In5GaN6 (indium gallium nitride) (#21) by DFT-PBEsol => volume 15 Å³/atom